DFT results

1. rhombohedral perovskite BiAlO3: HSE theoretical minimum direct band gap 4.09 eV, theoretical Eg^SOC 3.63 eV
2. ordered Sr0.5Ca0.5Te0.5Se0.5 (space group R3m, rhombohedral): r2SCAN+rVV10 V/N 31.1 Å3/atom
3. ZrPtSn (space group F-43m), (110) surface, atoms: as cut, against: TiO2: r2SCAN+rVV10 ionization potential (semilocal DFT) 4.79 eV, E_vac − E_CBM (semilocal DFT) 3.67 eV
4. TiV2Tc2Co (space group Cmmm): r²SCAN ρ 8.30 g cm⁻³, energy relative to competing phases 52 meV per atom, energy of cohesion 5.60 eV per atom, density of states at the Fermi energy 0.69 per eV per atom
5. Li2Ag4Ca3Mg3F18 (space group P4/mmm, tetragonal): r2SCAN+rVV10 total magnetic moment per atom 0.00 μB per atom
6. CsCdAl2As3 (space group Ama2, orthorhombic): r²SCAN V/N 26.9 Å3/atom
7. TaW7 (space group P4/mmm, tetragonal): r²SCAN rigidity modulus 147 GPa, modulus of elasticity in tension 381 GPa
8. double perovskite Sr2ZnWO6 (space group P2_1/c, monoclinic): r2SCAN+rVV10 ρ 6.99 g cm⁻³, energy relative to competing phases -19 meV per atom, energy of cohesion 5.88 eV per atom
9. TbFeSi (space group P4/nmm, tetragonal): r²SCAN ρ 7.37 g cm⁻³, energy relative to competing phases 53 meV per atom, density of states at the Fermi energy 0.77 per eV per atom
10. Sc11Te16 (space group P2/m, monoclinic): r2SCAN+rVV10 ρ 5.35 g cm⁻³, energy relative to competing phases 2 meV per atom, energy of cohesion 4.64 eV per atom, density of states at the Fermi energy 0.19 per eV per atom
11. Mo6RhGa (space group Pm-3, cubic): r²SCAN bulk modulus 260 GPa
12. TiSn2O6 (space group P4_2/mnm, tetragonal): HSE theoretical minimum direct band gap 3.58 eV, ρ 6.15 g cm⁻³, energy relative to competing phases 39 meV per atom
13. Cu2Hg2CdBe3Al2Te10 (space group C2, monoclinic): r2SCAN+rVV10 total magnetic moment per atom 0.00 μB per atom
14. Y5Rh4Ge10 (space group P4/mbm, tetragonal): r²SCAN E_f -0.86 eV per atom
15. InBrCl2 (space group C2/m, monoclinic): r2SCAN+rVV10 electron DOS mass 0.47 m₀, hole DOS mass 3.23 m₀, smallest vertical gap to the next band up among states near the conduction band edge 0.56 eV, m*e along the lightest axis 0.39 m₀, m*e along the heaviest axis 0.57 m₀, absolute CBM offset between spin channels 0.00 eV
16. Mg17Sb4Te11 (space group Imm2, orthorhombic): r2SCAN+rVV10 bulk modulus 38 GPa
17. Ag2HgGeTe3Se (space group Cm, monoclinic): HSE theoretical minimum direct band gap 0.52 eV, theoretical Eg^SOC 0.35 eV
18. Sc6MoO12 (space group R-3, rhombohedral): r²SCAN total magnetic moment per atom 0.00 μB per atom
19. RbTlPdI4 (space group P4/mmm, tetragonal): vdW-DF-cx V/N 41.4 Å3/atom
20. Nb2Ru3Ge2 (space group R3m): r²SCAN rigidity modulus 95 GPa, modulus of elasticity in tension 249 GPa
21. Sr2Ca5Zn2As2Se6 (space group P-3m1, trigonal): r2SCAN+rVV10 total magnetic moment per atom 0.00 μB per atom
22. Cu2NiSi (space group Cmce, orthorhombic): r²SCAN ρ 7.84 g cm⁻³, energy relative to competing phases 73 meV per atom, energy of cohesion 4.48 eV per atom, density of states at the Fermi energy 0.44 per eV per atom
23. MgFe2O4 (space group R-3m, rhombohedral): r2SCAN+U+rVV10 maximum atomic magnetic moment μ_max 3.67 Bohr magnetons, magnetization 0.00 T, energy advantage of parallel spin alignment over the best alternative arrangement -174.6 meV per magnetic atom [experiment: MgFe2O4 (Fd-3m): saturation magnetisation 0.145 T (depends on heat treatment); MgFe2O4 (spinel, Fd-3m): ordered moment 3.89 μB (for Fe, Fe3+ on tetrahedral A site, 14 mol% Mg on A sites, neutron diffraction)]
24. Cs2HgSnSe4 (space group P2/c, monoclinic): r2SCAN+rVV10 total magnetic moment per atom 0.00 μB per atom
25. mikasaite (Fe2(SO4)3): r2SCAN+rVV10 ρ 3.08 g cm⁻³, energy relative to competing phases -167 meV per atom, energy of cohesion 4.68 eV per atom [experiment: density 3.1 g/cm³ (rhombohedral, 298 K)]
26. HgCd2 (space group P-3m1): r2SCAN+rVV10 E_f 0.01 eV per atom
27. HoSe2 (space group P4/nmm, tetragonal): r²SCAN V/N 22.5 Å3/atom
28. LiSbS2 (space group Pnma, orthorhombic): r2SCAN+D4 E_f -0.79 eV per atom
29. AgPtO3 (space group Cmmm): r²SCAN rigidity modulus 48 GPa, modulus of elasticity in tension 133 GPa
30. LiMnS2 (space group C2/m, monoclinic): r²SCAN E_f -1.15 eV per atom
31. (011)-oriented TiTa3Pt8 surface (space group Amm2, orthorhombic): r²SCAN surface energy 2.16 J/m2
32. (110)-oriented Cu3TaSe2S2 surface (space group Pmn2_1, orthorhombic): r²SCAN surface energy 0.17 J/m2